Calculated properties

DFT (r2SCAN) run on ZnTi₂N MAX phase, fluorine substituting for nitrogen (FN), 1 in every 8 substituted finished: density of states within about 0.4 eV of the Fermi energy = 0.508 states/eV per atom